LDA gives intermetallic RhPt (Pm-3m, #221) a near-Fermi-level density of states (DOS, window half-width ≈ 0.2 eV) of 1.598 states/eV per atom, a mean Fermi velocity ⟨vF⟩ of 3.502 10⁵ m/s, a ħω_p (directional average) of 7.894 eV and a ρ × λ (directional average) of 4.697 10⁻¹⁶ Ω m².

vdW-DF3-opt1 predicts that Zr4CN3 (R-3m, #166) (at 9 GPa) has a near-Fermi-level density of states (DOS, window half-width ≈ 0.2 eV) of 0.294 states/eV per atom.

WC gives In4AlN2As3 (R3m, #160) (on the lattice of Ga4AlN2As3) a near-Fermi-level density of states (DOS, window half-width ≈ 0.2 eV) of 0.127 states/eV per atom.

PBEsol predicts that SnGe7 (tin germanide) (R3, #146) has a near-Fermi-level density of states (DOS, window half-width ≈ 0.2 eV) of 0.270 states/eV per atom.

MS-PBEl gives VTa2N3 (vanadium tantalum nitride) (R32, #155) a near-Fermi-level density of states (DOS, window half-width ≈ 0.2 eV) of 0.047 states/eV per atom.

r2SCAN+rVV10 predicts that ZrPt2S2Te4 (P3m1, #156) (at 1 GPa) has a near-Fermi-level density of states (DOS, window half-width ≈ 0.2 eV) of 0.387 states/eV per atom.

r2SCAN gives SnGeS4 (Cmmm) a near-Fermi-level density of states (DOS, window half-width ≈ 0.2 eV) of 0.104 states/eV per atom.

WC predicts that intermetallic IrAg7 (Fm-3m, #225) (+1.5% biaxial strain in the (001) plane) has a near-Fermi-level density of states (DOS, window half-width ≈ 0.2 eV) of 0.412 states/eV per atom.